Calculated properties

Q: What does a learned potential (on structures that it relaxed and DFT didn't) give for PrNiO3 in Pnma (ion: O, by: vacancy, directions: 3)?
A: The O vacancy migration barrier for 3D diffusion (machine-learning potential) is 0.96 eV.

Q: What does a learned potential (on structures that it relaxed and DFT didn't) give for Ti₂Bi₂O₇ in I4̄2d, tetragonal (ion: O, by: vacancy, directions: 3)?
A: The O vacancy migration barrier for 3D diffusion (machine-learning potential) is 2.12 eV.